formula & symmetry & system & functional & remark & result \\
\hline
amorphous gallium zinc oxide (5:1 Ga:Zn) with one O replaced by N & - & O site, first coordination shell in the undefected structure: 3 Ga at 1.83, 1.84, 1.92 Å & HSE & a learned potential made the glass; not checked against measurements, and a related check on crystals missed; one site in one model & O-vacancy filling reaction energy vs. ½N$_2$ (q$_{empty}$ = 0, q$_{filled}$ = -1, E$_F$ at CBM, favorable below zero) -0.69 eV; O-vacancy filling reaction energy vs. ½N$_2$ (q$_{empty}$ = +2, q$_{filled}$ = -1, E$_F$ at CBM, favorable below zero) -3.21 eV \\
the gas-phase reaction Zr(OMe)4(NHMe2) → Zr(OMe)4 + HNMe2 & - & - & a collision-limit estimate on PBE0-D3(BJ) & not checked against measurements & log10(k∞,max/s⁻¹) at 200 °C 10.5; log10(k∞,max/s⁻¹) at 300 °C 11.7; log10(k∞,max/s⁻¹) at 400 °C 12.5 \\
zinc blende GeSi & - & Cr substitutional on Si (CrSi), ordered structure, neutral charge state, 2 unpaired electrons, defect concentration 1×10²⁰ cm⁻³ & r2SCAN + T-matrix and Boltzmann transport & this method missed its lab check; leaves out scattering by the defect's spin or reorientation; the real, disordered material conducts heat much less well & average phonon-defect scattering rate at 0.5 THz due to force-constant changes only 0.024 ns⁻¹; average phonon-defect scattering rate at 1 THz due to force-constant changes only 0.42 ns⁻¹; average phonon-defect scattering rate at 1.5 THz due to force-constant changes only 2.7 ns⁻¹; average phonon-defect scattering rate at 2 THz due to force-constant changes only 16 ns⁻¹; average phonon-defect scattering rate at 3 THz due to force-constant changes only 100 ns⁻¹; average phonon-defect scattering rate at 4 THz due to force-constant changes only 67 ns⁻¹ \\
α-cristobalite SiO$_2$(101) with 4.9 single Si-OH groups per nm² & - & reaction O-AlMe(OiPr)* → O-AlMe(OH)* + MeCH=CH2 (alkene elimination; following O-H* + AlMe2(OiPr) → O-AlMe(OiPr)* + CH4; the grafted Al is bonded to one O and one OH of the surface), surface supercell of 1.63 nm² & r2SCAN+rVV10 & - & zero-point correction to the activation barrier -0.17 eV; ZPE correction to the reaction energy, with separated products as the final state -0.14 eV \\
(Sc, P)-codoped t-Hf$_{0.5}$Zr$_{0.5}$O$_2$ (P42/nmc) with dopants on 3.12% and 3.12% of cation sites, respectively & - & stress-free, Hf$_{15}$Zr$_{15}$ScPO$_{64}$ SQS supercell, one configuration & r2SCAN+rVV10 & - & average Born effective charge of Sc 4.03 e; average Born effective charge of Hf 5.32 e; average Born effective charge of Zr 5.37 e; average Born effective charge of P 4.10 e; average Born effective charge of O -2.63 e \\
SiHF3 adsorbed on Si-terminated Mo3Si(110) & - & - & rev-vdW-DF2 & this method missed its lab check & ΔE$_{ads}$ (negative for stable adsorption) -0.78 eV; formation energy taking HF(g), SiH$_4$(g) and H$_2$(g) as reference states -4.69 eV \\
SiCl(CH$_3$)$_3$ + CH$_3$OH → Si(CH$_3$)$_3$(OCH$_3$) + HCl (gas-phase protonolysis) & - & - & PBE0-D3(BJ)//ωB97X-D3(BJ) & the same calculation in ωB97M-V missed its lab check on activation energies & enthalpy of the singlet transition state relative to the separated reactants at 298 K 92.4 kJ/mol \\
CoSi2 & Fm-3m & Ag on Co's site, rich limits set by the pure elements or spontaneous vacancies, ignoring other compounds & RPBE on r2SCAN geometries & not checked against measurements & Ag impurity formation energy in the Co-rich limit, referenced to bulk Ag 2.85 eV; Ag impurity formation energy in the Si-rich limit, referenced to bulk Ag 1.61 eV \\